Calculated properties

When vanadium nickel phosphide (V4Ni2P3) (Amm2, no. 38) is calculated with MACE-MPA-0 (machine-learned potential), the bulk modulus is 191 GPa.

We ran rev-vdW-DF2 on CaPdIn5 intermetallic (P4/mmm, no. 123) and found that its electronic density of states near the Fermi level (within about 0.4 eV) is 0.363 states/eV per atom.

We ran vdW-DF2 on the (010) surface of Ti13Ni2 intermetallic (P-1, no. 2) (12.8 Å thick film) and found that its electronic density of states near the Fermi level (within about 0.2 eV) is 1.446 states/eV per atom.

When the Hf_{Zn} defect in zinc-blende ZnTe (substitution level 1/16) is calculated with DSH, the calculated widest gap in the density of states around EF is 1.657 eV, the calculated E_LUMO − E_HOMO is 0.876 eV, the net spin magnetization integrated over the cell is 2 Bohr magnetons and the largest local magnetic moment (spin contribution) is 0.889 Bohr magnetons. Experimentally, undoped ZnTe (F-43m) has a band gap of 2.26 eV (bulk).